cubic ZnTe, H incorporated on the Te sublattice (HTe), 1×10²⁰ cm⁻³ defects in the +1 charge state, H displaced on relaxation into an interstitial–vacancy-like pair, without phonon–carrier scattering; r2SCAN + T-matrix and Boltzmann transport (remark: this method missed its lab check on dopants that give free carriers; the defect's scattering is probably a little low); relative decrease in lattice thermal conductivity κL at 300 K: 60 %; Δ(1/κ) at 300 K: 83 m K/kW